Computed values

- AuLi$_2$PSe$_4$ in I-42m, #121: HSEsol (remark: doubtful) mean electron mass 0.29 m_e
- Mg$_2$Cd$_2$SSe$_3$ in P3m1, #156: WC mean electron mass 0.14 m_e
- ZrGeO$_4$ (zirconium germanate) in Cmmm, #65: mTASK mean electron mass 0.42 m_e
- HfSe2Br2 in C2/m: rVV10 mean electron mass 0.46 m_e
- Ti$_2$N$_2$O in I4/mmm, #139: WC (remark: doubtful) mean electron mass 0.23 m_e
- NaCu$_2$PSe$_3$S in Cm, #8: PBEsol+U mean electron mass 0.19 m_e
- ScIn$_3$GaN$_5$ in R3m, #160: DFT (LDA) mean electron mass 0.10 m_e
- VCr$_3$SeS$_5$ in P1, #1: DFT-r2SCAN (remark: not the ground state) mean electron mass 1.83 m_e
- Li2BeSi in F-43m: SCAN mean electron mass 0.40 m_e
- Cd$_4$S$_3$O in P-43m, #215: DFT-r2SCAN mean electron mass 0.12 m_e
- SrAsH in P2$_1$/m, #11: PBEsol+D3 mean electron mass 0.35 m_e
- BaMnWO6 in P312: PBEsol+U (remark: doubtful) mean electron mass 2.98 m_e
- InNbS4 in P2/c: r2SCAN+D3(BJ)-ATM (remark: doubtful) mean electron mass 0.49 m_e
- Ra$_2$ZnWO$_6$ in Fm-3m, #225: DFT-HSE06 mean electron mass 1.30 m_e
- CsRbLi$_4$Br$_6$ in C2/m, #12: DFT-PBEsol mean electron mass 0.35 m_e
- Sn$_4$S$_6$TeSe in P1, #1: r2SCAN+D3(BJ) mean electron mass 0.37 m_e
- La$_4$Al$_3$GaO$_{12}$ in P-1, #2: DFT-r2SCAN mean electron mass 0.82 m_e
- HfZrTiSeS$_5$ in Cm, #8: r2SCAN+D3(BJ) (remark: doubtful) mean electron mass 0.80 m_e
- InGa2AlSb4 in Pmm2: DFT-r2SCAN mean electron mass 0.04 m_e
- Na$_3$TlI$_4$ in Cmmm, #65: DFT-PBEsol (remark: doubtful) mean electron mass 0.46 m_e
- AgCuAl2Te4 in I-42m: SCAN mean electron mass 0.12 m_e
- CaMgSn2O6 in R3: DFT-r2SCAN mean electron mass 0.34 m_e
- AgAlSiS$_4$ in I-4, #82: DFT-PBEsol mean electron mass 0.41 m_e
- HgBe$_2$ZnS$_2$Se$_2$ in Cmm2, #35: DFT-PBEsol mean electron mass 0.16 m_e
- ZrTi$_3$F$_8$ in R3m, #160: r2SCAN+D3(BJ) (remark: doubtful) mean electron mass 3.58 m_e
- Al$_3$GaP$_2$Sb$_2$ in Pm, #6: TM (remark: doubtful) mean electron mass 0.39 m_e
- Pt$_2$GeO$_6$ in C2/m, #12: r2SCAN+rVV10 mean electron mass 0.91 m_e
- GaAlSb$_2$ in Pmc2$_1$, #26: DFT (LDA) (remark: doubtful) mean electron mass 0.22 m_e
- LuInV2O8 in I-4: optB86b-vdW (remark: doubtful) mean electron mass 1.45 m_e
- LiAlTe$_2$ (lithium aluminum telluride) in P-3m1, #164: DFT-PBEsol mean electron mass 0.25 m_e
- MgZn$_2$As$_2$ in P-3m1, #164: TM (remark: doubtful: the cell isn't fully relaxed) mean electron mass 0.18 m_e
- BaAlInO$_4$ in P6$_3$, #173: DFT-PBEsol mean electron mass 0.40 m_e